At the DFT-r2SCAN level, PtAl4B (I41/amd, No. 141) shows a lightness in the CIE L*a*b* color space of 70, a CIELAB a* of -3, a yellowness (b*) of -6 and a metric chroma C*ab of 6.
At the DFT-r2SCAN level, the 193Ir Mössbauer spectrum of Hf4Ru3Ir (I4/mmm, No. 139) shows an Ir isomer shift δ (vs. Ir metal) of 1.33 mm/s.
According to DFT-r2SCAN, Zr4CoP (P4/mcc) has a plasma frequency of 2.73 eV, a root-mean-square Fermi velocity of 2.53 ×10⁵ m/s, a ρ0 × λ of 18.8 ×10⁻¹⁶ Ω m², an ωp,min of 2.34 eV, an ωp,max of 3.39 eV and an electrical resistivity times electron mean free path (ρ·λ) for transport along the best axis of 13.6 ×10⁻¹⁶ Ω m².
At the DFT-r2SCAN level, the 193Ir Mössbauer spectrum of FeIrGa (P-62m, No. 189) shows a site-averaged isomer shift δIS (rel. to Ir metal) of 0.14 mm/s.
According to DFT-r2SCAN, TiRh2Zn (P4/mmm, No. 123) has a Ti 3d partial density of states at the Fermi level per eV per Ti atom of 0.28, a Rh 4d partial density of states at the Fermi level per eV per Rh atom of 0.28 and a Zn 3d partial density of states at the Fermi level per eV per Zn atom of 0.002.
According to DFT-r2SCAN, Na2ThNpN4 (P2/m, No. 10) has a principal component of the electric field gradient at the thorium site of 78.8 ×10²¹ V/m², an asymmetry parameter of the electric field gradient at Th of 0.54, a Th NQCC (absolute value) of 5923 MHz and a highest Th NQR frequency of 1689 MHz.
At the r2SCAN+U level, Mg2CrV3O8 (R-3, No. 148) shows an effective density of states in the valence band at 300 K of 6.2e+20 per cm³, a splitting between the top valence band and the next same-spin band of 0.19 eV and a separation of the valence-band edges of the two spin channels of 1.21 eV.
According to DFT-r2SCAN, SrSn5 (Immm, No. 71) has a mean Sr Bader volume of 21.0 Å³ and a mean Sn Bader volume of 31.3 Å³.
According to DFT-r2SCAN, TaVWMo (F-43m, No. 216) has a number of 4d electrons per molybdenum atom in filled states of 5.3 and a normalized first moment of the occupied Mo 4d projected density of states about EF of -2.30 eV.
At the DFT-r2SCAN level, Ba4Cr2NbS9 (P321, No. 150) shows a hull distance of 0.0 meV atom⁻¹, a cohesive energy of the solid of 4.83 eV per atom and a ρ_calc of 4.43 g cm⁻³.
At the DFT-r2SCAN level, Ba2CuAu3As4 (P-4m2, No. 115) shows a number of 5p electrons per barium atom in filled states of 6.0, a normalized first moment of the occupied Ba 5p projected density of states about EF of -13.61 eV, a number of 3d electrons per copper atom in filled states of 9.8, a normalized first moment of the occupied Cu 3d projected density of states about EF of -2.56 eV, a number of 5d electrons per gold atom in filled states of 9.6 and a normalized first moment of the occupied Au 5d projected density of states about EF of -4.95 eV.
According to DFT-r2SCAN, Y3Rh4B4C3 (I4/mmm, No. 139) has a calculated Eg of 0.0 eV.
According to DFT-r2SCAN, TiNi4Pt (F-43m, No. 216) has a real part of the dielectric constant at a wavelength of 633 nm of -4.7 and an imaginary part of the dielectric constant at a wavelength of 633 nm of 29.
According to DFT-r2SCAN, Y2Ni3Ge4 (Cmce, No. 64) has a hyperbolic bandwidth of 0.00 eV and an average imaginary part of the interband relative permittivity (800–2500 nm) of 40.
At the DFT-r2SCAN level, Ca3WN3 (P63/m, No. 176) shows a mean Ca Bader volume of 14.2 Å³, a mean W Bader volume of 22.9 Å³ and a mean N Bader volume of 19.4 Å³.
According to DFT-r2SCAN, NaSb3O4Br2 (Amm2) has a hull distance of 30 meV atom⁻¹, a cohesive energy of the solid of 3.66 eV per atom, a ρ_calc of 5.60 g cm⁻³ and an E_form (SOC) of -1.373 eV per atom.
According to r2SCAN shifted to the HSE06 gap, KGdP4O12 (P21) has a threshold energy for direct absorption of 1 per micrometer of 7.50 eV, a calculated absorption onset energy minus bandgap of 0.11 eV, a threshold energy for direct absorption of 10 per micrometer of 9.84 eV, an optical absorption coefficient for vertical transitions at a wavelength of 589 nm of 0.00 per μm and an ideal PCE at 0.5 μm absorber thickness (direct transitions only) of 0.0 %.
At the DFT-r2SCAN level, barium bismuth titanate (I4/mmm, No. 139) shows a ρ_calc of 7.74 g cm⁻³. In the lab, BaBi4Ti4O15 (bismuth layer structure) shows a density of 7.473 g/cm³ (theoretical (X-ray) density).
According to DFT-r2SCAN, LaRhPtIn2 (P4/nmm, No. 129) has a plasma frequency of 3.88 eV, a root-mean-square Fermi velocity of 4.87 ×10⁵ m/s, a ρ0 × λ of 17.4 ×10⁻¹⁶ Ω m², an ωp,min of 3.23 eV, an ωp,max of 4.17 eV and an electrical resistivity times electron mean free path (ρ·λ) for transport along the best axis of 14.7 ×10⁻¹⁶ Ω m².
According to r2SCAN+rVV10, Ra2OI2 (Ibam, No. 72) has a hull distance of 0.0 meV atom⁻¹, a cohesive energy of the solid of 4.22 eV per atom, a ρ_calc of 6.29 g cm⁻³ and an E_form (SOC) of -2.385 eV per atom.
According to DFT-r2SCAN, KLi4Cu3F12 (Im-3, No. 204) has a real part of the dielectric constant at a wavelength of 633 nm of 3.2 and an imaginary part of the dielectric constant at a wavelength of 633 nm of 0.03.
According to DFT-HSE06, C10H12N2O5 (P21, No. 4) has a calculated Eg of 4.7 eV.
According to DFT-r2SCAN, Y2CoNiC (P4/mmm, No. 123) has a first-neighbor distance r(Co–C) of 1.78 Å, a first-neighbor distance r(Y–C) of 2.46 Å and a first-neighbor distance r(Y–Ni) of 3.03 Å.
According to r2SCAN+rVV10, C9H11O3N (P1, No. 1) has a principal component of the electric field gradient at the nitrogen site of -6.20 ×10²¹ V/m², an asymmetry parameter of the electric field gradient at N of 0.36, a N NQCC (absolute value) of 3.06 MHz and a highest N NQR frequency of 2.57 MHz.